Computed values

## 4H-SiC (P6<sub>3</sub>mc, #186), (Al<sub>Si</sub> + F<sub>C</sub>) complex, 4H polytype, charge +1, spin 1/2, on the hexagonal site of Si and the quasi-cubic site of C, about Cs symmetry, nucleus: Si with 4 C at 1.84 to 1.90 Å, 3.15 Å from the atom with the most spin
DD-PBE0 on HSE06 geometries results
remark: this charge is never the stable one; the isotropic part lacks core polarization
isotropic hyperfine interaction with the ²⁹Si nucleus: -93.2 MHz
b(²⁹Si) (A∥ = a + 2b): -1.60 MHz

## polar orthorhombic Hf<sub>0.5</sub>Zr<sub>0.5</sub>O<sub>2</sub> (space group 29) with cation-site Y at 12.5% and compensating O vacancies on 3.12% of the O sublattice, uniform cation-plane-crossing switching path through Pbcm (oxygen crosses), (111) film, ε<sub>biax</sub> = 0%, one quasirandom Hf<sub>14</sub>Zr<sub>14</sub>Y<sub>4</sub>O<sub>62</sub> cell
HSE06 on r²SCAN+rVV10 geometries results
calculated band gap (at the transition state): 4.86 eV

## Al<sub>2</sub>SbAs (P-4m2, #115), Ca<sub>Al</sub>, ordered alloy
DD-RSH-CAM results
remark: spin-orbit coupling matters here, and is left out; not converged with the cell's size; a lower state may be missing; this method missed its lab check
charge-state transition level (0/+) referenced to the VBM: 0.13 eV
charge-state transition level (0/+) under the CBM: 1.29 eV
charge-state transition level (-/0) referenced to the VBM: 0.46 eV
charge-state transition level (-/0) under the CBM: 0.97 eV

## GaAlAs2 (P-4m2) with Mg on 6.25% of the Al sites (6.8×10²⁰ cm⁻³), ordered alloy, periodic array of neutral dopants, at the undoped r2SCAN lattice
r2SCAN meta-GGA results
remark: not checked against measurements
SOC-induced change in E<sub>VBM</sub> − E<sub>F</sub> (undoped host, rigid-band approximation, same hole concentration): 0.087 eV

## Si(100)-(2×1), with one Br on each dimer atom, one impact of a neutral 50 eV Ar atom, incident at 30° from the normal, on a line that passes 1.73 Å from Br 2.1 Å above the top and 1.54 Å from Si 1.2 Å below the top, slab at 0 K
r²SCAN molecular dynamics results
remark: one trajectory, not a mean
minimum projectile–Br distance along the trajectory: 1.86 angstrom
minimum projectile–Si distance along the trajectory: 1.43 angstrom
highest recoil energy among the slab's silicon atoms: 23.20 eV
highest recoil energy among the slab's bromine atoms: 4.09 eV

## aqueous [Sr(SO4)(OH)(H2O)5]⁻, capped trigonal prismatic, singlet, ligand bound by 1 sulfuryl O; ligand, in any protonation state: sulfate
ωB97M-V/SMD//B3LYP-D4 with no outer waters results
WBO for the Sr–sulfuryl O bond of the ligand: 0.06
Sr–OH Wiberg bond index: 0.07
smallest Wiberg bond order among the Sr–OH2 bonds: 0.04
max Wiberg BO for Sr–aqua bonds: 0.06

## bare NiAl(110), ordered monolayer of the sulfonic acid C12H26O3S (R-SO3H → RSO3* + ½ H2, R = dodecyl), 3.46 molecules per nm², 2 per cell
optB88-vdW on rev-vdW-DF2 geometries results
remark: not checked against measurements
ΔE<sub>rxn</sub> per molecule (vs uncoated surface + gas, negative if favourable): -3.32 eV

## molybdenum carbide Mo<sub>2</sub>C (Pbcn, #60), Ge diffusing by the vacancy mechanism, substituting for Mo, with an Mo vacancy partner, cell setting a < c < b, rich conditions bounded by the elemental phases or by spontaneous vacancy formation, other compounds neglected
r2SCAN meta-GGA results
remark: this method missed its lab check; diffusion in real samples may be far faster
E<sub>a</sub> for diffusion, equilibrium c<sub>v</sub>, Mo-rich: 4.81 eV
E<sub>a</sub> for diffusion, equilibrium c<sub>v</sub>, C-rich: 4.56 eV

## amorphous In-Ga-Zn oxide (In:Ga:Zn = 3:2:1), O atom (bonded to 1 In, 1 Ga and 2 Zn; 3.22 Å from the defect) at interstitial H (charge -1; as a hydroxyl; nearest metals Ga at 2.5 Å, In at 2.6 Å, Zn at 2.6 Å, Zn at 3.0 Å and In at 3.1 Å)
HSE06 on r²SCAN geometries results
remark: such values missed their lab check; a learned potential made the glass; it may ionize in a larger cell; metals trap two of the electrons, and in HSE06 such forms are almost never as stable as charge +1; includes a lasting rearrangement of the glass
¹⁷O quadrupolar coupling constant C_Q: -2.10 MHz

## amorphous InZnO_x (In/Zn = 1/3), O atom (bonded to 1 In and 3 Zn; 2.83 Å from the defect) at an O vacancy holding one H (charge +1; as H on metal; the missing O was bonded to 2 In and 2 Zn; nearest metals Zn at 1.9 Å, Zn at 2.2 Å, In at 2.4 Å, In at 2.4 Å and Zn at 3.1 Å)
r2SCAN meta-GGA results
remark: not checked against measurements; a learned potential made the glass; without the cell's charged background, about 0.2 eV higher per unit of positive charge; with the core hole its sign may differ
initial-state O 1s core-level binding energy shift relative to the O average in the defect-free film: 0.75 eV
O 1s BE shift (initial state only, same atom, defective minus pristine): 0.24 eV

## hydroxylated monoclinic ZrO<sub>2</sub> (-111) facet with 4.5 μ-OH groups per nm², surface Zr atom (bonded to 6 O, and to N of the adsorbate; 1.3 Å below the adsorbate-free surface's top heavy atom) beside intact adsorbed (3-aminopropyl)triethoxysilane, 0.75 nm⁻² coverage
HSE06 ΔSCF on r²SCAN+rVV10 geometries results
remark: its lab check passed, but had no case like this; a bond of the surface opens; less sure for a transition metal in a compound
Zr 3d5/2 chemical shift referenced to the substrate's own Zr 3d5/2 line: 0.19 eV

## h-BN (P6<sub>3</sub>/mmc, #194), Mg<sub>B</sub>, at the measured lattice, charge +1, spin 1, about C3v symmetry, nucleus: B with 3 N at 1.43 to 1.45 Å, 1.43 Å from the atom with the most spin, mean of 6 alike
HSE06 hybrid DFT results
remark: in a test radical the isotropic part was over 25% off the all-electron value
A(¹¹B) principal value (smallest in magnitude): -1.20 MHz
boron-11 HFC principal value (second largest in magnitude): -6.93 MHz
principal ¹¹B hyperfine coupling constant with the largest absolute value: -8.75 MHz
core-polarization contribution to the ¹¹B isotropic hyperfine coupling constant: 0.03 MHz

## molybdenum silicide MoSi<sub>2</sub> (I4/mmm, #139), anti-site disordering, chemical long-range order 0.76 (1 ordered, 0 random), spin-polarized from a ferromagnetic start
DFT (PBEsol) results
remark: relaxed without spin
d<sub>min</sub>(Mo–Mo): 2.47 angstrom
closest Mo···Si contact: 2.32 angstrom
d<sub>min</sub>(Si–Si): 2.30 angstrom

## oxygen vacancy near the a-SiO<sub>2</sub>/β-Ga<sub>2</sub>O<sub>3</sub>(010) interface, 2.4 Å from interface 1 on the β-Ga<sub>2</sub>O<sub>3</sub> side, 4-fold Ga-coordinated site
TASK results
remark: one site in one model; shallow levels aren't counted
stable defect charge with Fermi energy at the valence band top of β-Ga<sub>2</sub>O<sub>3</sub>: 2 e
stable charge with the Fermi level at the CBM of β-Ga<sub>2</sub>O<sub>3</sub>: 0.00 e

## wurtzite GaN (P6<sub>3</sub>mc, #186), (B<sub>Ga</sub> + Zn<sub>Ga</sub>) complex, charge 0, spin 1/2, about C1 symmetry, nucleus: B with 3 N at 1.49 to 1.55 Å, part of the defect, 2.78 Å from the atom with the most spin
DD-PBE0 on HSE06 geometries results
isotropic ¹¹B hyperfine coupling constant: -0.67 MHz
b(¹¹B) (A∥ = a + 2b): 0.58 MHz
nuclear quadrupole coupling constant of ¹¹B: 3.56 MHz
atomic spin population (Voronoi partitioning): -0.001 electrons

## amorphous indium gallium zinc oxide with an atomic ratio of In:Ga:Zn = 3:1:1, O atom (neighbours Ga at 1.79 Å (which has 4 O), In at 2.06 Å (4 O), Zn at 2.08 Å (5 O); 3.28 Å from the defect) at an O vacancy holding one H (charge -1; as H on metal; the missing O was bonded to 3 In and 1 Ga; nearest metals Ga at 1.6 Å, In at 1.8 Å, In at 2.3 Å, In at 2.7 Å and In at 3.4 Å)
r2SCAN meta-GGA results
remark: such values missed their lab check; a learned potential made the glass; metals trap two of the electrons, and in HSE06 such forms are almost never as stable as charge +1
¹⁷O quadrupolar coupling constant C_Q: 5.01 MHz
EFG tensor asymmetry: 0.66